Task: estimate the PBEsol on r²SCAN geometries result for vacancy-mediated Os diffusion in trigonal Ni$_{2}$Al$_{3}$ [P-3m1, no. 164] (Al-site substitutional–vacancy pair, vacancy also on the Al site) (remark: not checked against measurements; the host rearranges differently round the pair and the lone vacancy; in the lowest pair an atom of Ni has filled the Al vacancy and left its own site empty).
Answer: E$_{b}$(solute–vacancy), with E$_{b}$ > 0 for attraction 0.41 eV

Task: estimate the optB86b-vdW on r²SCAN geometries result for vacancy-mediated Ga diffusion in cubic purple gold (AuAl$_{2}$) [Fm-3m, no. 225] (Al-site substitutional–vacancy pair, vacancy also on the Al site) (remark: not checked against measurements).
Answer: E$_{b}$(solute–vacancy), with E$_{b}$ > 0 for attraction 0.08 eV

Q: What does optB86b-vdW on r²SCAN geometries give for vacancy-mediated Co diffusion in orthorhombic zirconium disilicide (ZrSi$_{2}$) [Cmcm, no. 63] (replacing Zr, paired with a vacancy on the Zr sublattice, axis lengths c < a < b) (remark: not checked against measurements)?
A: The E$_{b}$(solute–vacancy), with E$_{b}$ > 0 for attraction is 0.66 eV.

Task: estimate the PBEsol on r²SCAN geometries result for vacancy-mediated Os diffusion in hexagonal tungsten carbide (WC) [P-6m2, no. 187] (W-site substitutional–vacancy pair, vacancy also on the W site) (remark: not checked against measurements).
Answer: E$_{b}$(solute–vacancy), with E$_{b}$ > 0 for attraction 0.38 eV